[r²SCAN+rVV10] Al6C3N2 (R-3m), Pb substitutional on Al (Pb_Al) (next to 3 C), 1 of 18 replaced: substitutional energy = 5.45 eV